At the r²SCAN level, LaSc2Au3 in P4/mmm shows an ε2^inter(3 eV) of 7.6 and an ε2^inter(5 eV) of 7.9.
At the r²SCAN level, V3Fe2Pt3 in Immm shows a G of 80.8 GPa, a Young's modulus of 212 GPa, a Poisson ratio (ν) of 0.31, a crystallographic density Dx of 12.7 g/cm³, a B of 187 GPa and an AU of 1.9.
At the r2SCAN+U level, CaMn2(P2O7)2 in P1 shows a hole effective mass along the a axis of 2.5 m_0.
At the r²SCAN level, Ba2NpTaO6 in C2/m shows an electron effective mass m* of 0.77 m_0.
According to r2SCAN+rVV10, MgScInI6 in P312 has a scandium 3d occupation number per atom of 1.6, an indium 5s occupation number per atom of 1.9, an In 5s-band center vs. VBM (occupied states) of -2.87 eV, an indium 5p occupation number per atom of 1.0, an iodine 5p occupation number per atom of 5.4 and an I 5p-band center vs. VBM (occupied states) of -2.42 eV.
According to r2SCAN+rVV10, Na4LiCe3Se8 in R-3m has an average atomic basin volume of sodium from Bader analysis of 9.6 Å^3, an average atomic basin volume of lithium from Bader analysis of 4.3 Å^3, an average atomic basin volume of cerium from Bader analysis of 19.8 Å^3 and an average atomic basin volume of selenium from Bader analysis of 38.7 Å^3.
At the r²SCAN level, Co2Rh in Cm shows an elastic stiffness constant C44 of 103 GPa, an elastic stiffness constant C55 of 96.1 GPa, an elastic stiffness constant C66 of 100 GPa, an elastic stiffness constant C15 of -24.7 GPa, an elastic stiffness constant C25 of 32.0 GPa and an elastic stiffness constant C35 of 14.3 GPa.
According to r²SCAN, ScMgB in P-3m1 has a Mg NQCC (absolute value) of 3.57 MHz, a Mg NQR frequency ν_NQR (highest line) of 1.07 MHz, an EFG Vzz (B) of 0.21 ×10²¹ V/m², a B quadrupolar asymmetry parameter ηQ of 0.00, a B NQCC (absolute value) of 0.205 MHz and a B NQR frequency ν_NQR (highest line) of 0.102 MHz.
According to r²SCAN, Sr12Ag6Al in Im-3 has an unscreened plasma frequency of 1.78 eV, an rms band velocity at the Fermi level of 2.41 ×10⁵ m/s and a figure of merit ρ0λ of 40.5 ×10⁻¹⁶ Ω m².
At the r²SCAN level, FeCo2Ge2 in Pmma shows a magnetic moment at the Fe site of 2.75 Bohr magnetons.
At the r²SCAN level, KMo2SbO8 in P-1 shows a band gap pressure coefficient of -34.1 meV/GPa, a calculated volume deformation potential of the band gap aV of 0.72 eV, a calculated hydrostatic deformation potential of the lowest direct gap (dE/d ln V) of 0.80 eV and a B of 21.0 GPa.
At the r2SCAN+U+rVV10 level, NiHCl4 in P-1 shows an electron effective mass along a direction 14° from the reciprocal axis c* of 4.7 m_0 and an electron effective mass me* (8° off the b-axis) of 23 m_0.